First-principles data

HSE06+D3(BJ) predicts that a •O=Al2 center near the interface of a-Al2O3 with single-layer MoS2 (1.8 Å into the a-Al2O3 from interface 1) (remark: one site in one model; the glass itself may hold the carrier; this method missed its lab check) has a CTL (0/-1) referenced to the VBM of single-layer MoS2 of 0.05 eV.

HSE06+D3(BJ) predicts that an O vacancy near the interface of amorphous HfO2 on monolayer MoS2 (3.1 Å into the amorphous HfO2 from interface 1, at a site bonded to 3 Hf) (remark: one site in one model; one charge is only metastable; a lower structure may be missing; this method missed its lab check) has a CTL (+2/+1) referenced to the VBM of single-layer MoS2 of 2.13 eV, a transition level below conduction band of monolayer MoS2 (+2/+1) of -0.01 eV, a (+2/+1) charge transition level above the VBM of amorphous HfO2 of 2.97 eV and a thermodynamic transition level (+2/+1), energy below the conduction band minimum of amorphous HfO2 of 2.58 eV.